* Sr5ZnGa2 in I4/mcm, No. 140: r2SCAN free-carrier plasma frequency 1.62 eV, √⟨v_F²⟩ 2.73 ×10⁵ m/s, ρ·λ 54.4 ×10⁻¹⁶ Ω m², lowest free-carrier plasma energy 1.48 eV, largest principal value of ω_p 1.69 eV, ρλ product along the best axis 51.3 ×10⁻¹⁶ Ω m²
* α-ferrous sulphate: r²SCAN+U electron effective mass along the c axis 6.8 m₀, conduction-band effective mass along a 14 m₀